DFT results

- monoclinic zirconium(IV) oxide, point defect Ir_{Zr}, charge +1, spin 1, about C1 symmetry, nucleus: Zr with 7 O at 2.04 to 2.39 Å, 3.37 Å from the atom with the most spin: DFT-HSE06 (remark: hardly checked against measurements for such a metal; the ground state is unsure; the isotropic part is numerically unsure by about 3 MHz; the isotropic part lacks core polarization) smallest-magnitude principal value of the ⁹¹Zr hyperfine tensor -7.22 MHz, zirconium-91 principal hyperfine coupling (intermediate in magnitude) -7.66 MHz, ⁹¹Zr hyperfine interaction tensor eigenvalue of greatest magnitude -10.6 MHz